Simulation summary

1. Ca$_3$Al$_2$O$_6$ in I4/mmm, #139: r2SCAN Ca root mean square displacement (1D RMSD) at 0 K 0.047 Å, Al root mean square displacement (1D RMSD) at 0 K 0.042 Å, O root mean square displacement (1D RMSD) at 0 K 0.058 Å